First-principles data

Crystal; Symmetry; Theory; Result
tetragonal Al2PtRhNi2Ti2; P-4m2, tetragonal; r2SCAN; Ni-projected spin moment magnitude from a calculation with spin-orbit coupling 0.51 Bohr magnetons
hexagonal PdBa2; P6_3mc, hexagonal; r²SCAN+rVV10; shortest Ba–Pd bond length 3.14 angstrom
monoclinic TiHf3Sc2N6; C2/m, monoclinic; r2SCAN; "shear elastic modulus 183 GPa; elastic modulus (E) 442 GPa; ν 0.21; volumetric mass density 9.36 g cm⁻³; hydrostatic bulk modulus 250 GPa; universal anisotropic index 0.04"
cubic Bi12Pt4Ba; Im-3, cubic; r²SCAN+rVV10; "imaginary part of the interband dielectric function at 3 eV 12; imaginary part of the interband dielectric function at 5 eV 6.2"
monoclinic Ga3Cu2Y2; C2/m, monoclinic; r2SCAN; "mean Y Bader volume 16.1 Å³; mean Cu Bader volume 18.1 Å³; mean Ga Bader volume 19.4 Å³"
tetragonal AlIr2ScLa; I-4m2, tetragonal; r2SCAN; "shortest Ir–Al bond length 2.63 angstrom; shortest Sc–Ir bond length 2.63 angstrom; shortest La–Ir bond length 3.23 angstrom"
trigonal Bi2Au2CaSr; P-3m1, trigonal; r²SCAN+rVV10; K0 50 GPa
Cs3In2PuBr9; C2/m; r²SCAN+rVV10; Pu-projected spin moment magnitude from a calculation with spin-orbit coupling 4.64 Bohr magnetons
hexagonal SnPdMg; P-62m, hexagonal; r2SCAN; "λ_dip (reflectance) 670 nm; reflectance R(λ_dip) 54 %"
monoclinic Hf2MnK2Te6; C2/m, monoclinic; r²SCAN+rVV10; CBM effective mass 0.80 m₀
Mn2Pd9Au; P4/mmm; r2SCAN; "elastic stiffness C11 207 GPa; elastic stiffness C12 149 GPa; elastic stiffness C13 144 GPa; elastic stiffness C33 208 GPa; elastic stiffness C44 76.9 GPa; elastic stiffness C66 82.9 GPa"
Mn3CrTe8; R-3m; r²SCAN+rVV10; enthalpy of formation -0.40 eV atom⁻¹
triclinic C11H16O5; P-1, triclinic; r²SCAN+rVV10; "hole effective mass mh* at 22° to the [110] axis 7.6 m₀; hole band mass in a direction inclined at 5° to [001] 29 m₀"
orthorhombic GaInAuCa; Cmc2_1, orthorhombic; r2SCAN; "shear elastic modulus 38.4 GPa; elastic modulus (E) 97.0 GPa; ν 0.26; volumetric mass density 8.10 g cm⁻³; hydrostatic bulk modulus 67.0 GPa; universal anisotropic index 0.43"
rhombohedral Ba3InCmS6; R-3c, rhombohedral; r²SCAN+rVV10; "per-atom curium 5f orbital population (occupied states) 7.2; centre of the filled Cm 5f band with respect to the valence band maximum -2.01 eV; sulfur 3p occupation number per atom 5.1; normalized first moment of the occupied S 3p projected density of states about the VBM -1.47 eV"
monoclinic Ti2HfO6; C2/m, monoclinic; r2SCAN; "Bader partial charge averaged over Hf sites 2.80 e; Bader partial charge averaged over Ti sites 2.35 e; Bader partial charge averaged over O sites -1.25 e"
triclinic C12H28N4O2P2; P-1, triclinic; r²SCAN with spin–orbit coupling; "magnitude of the valence-band spin splitting 0.00 meV; valence-band linear Rashba/Dresselhaus spin-splitting coefficient 0.00 eV Å; spin splitting ΔCB 0.00 meV; spin-splitting strength α in the conduction band 0.00 eV Å"
orthorhombic AuCaGe; Imm2, orthorhombic; r2SCAN; "imaginary part of the interband dielectric function at 3 eV 18; imaginary part of the interband dielectric function at 5 eV 6.2"
rhombohedral Cr8Ta3Ti; R3m, rhombohedral; r2SCAN; "elastic stiffness C11 373 GPa; elastic stiffness C12 190 GPa; elastic stiffness C13 182 GPa; elastic stiffness C33 380 GPa; elastic stiffness C44 84.8 GPa; elastic stiffness C14 -11.1 GPa"
monoclinic PaSe2O6F; C2/c, monoclinic; r2SCAN; enthalpy of formation -2.02 eV atom⁻¹
hexagonal NbTe2; P6_3/mmc, hexagonal; HSE06; max abs(m) in Nb atomic spheres 0.70 Bohr magnetons
rhombohedral SnMnLi2Br6; R3, rhombohedral; r²SCAN+U+rVV10; "shortest Li–Br bond length 2.64 angstrom; shortest Mn–Br bond length 2.68 angstrom; shortest Sn–Br bond length 2.92 angstrom"
Hf3Pd4P3; Pnma; r2SCAN; ρλ product along the least favorable axis 44.8 ×10⁻¹⁶ Ω m²
monoclinic ULiNaSe3; C2/m, monoclinic; r2SCAN; "saturation magnetisation μ_0M_s 0.16 T; spin polarization at EF 100 %"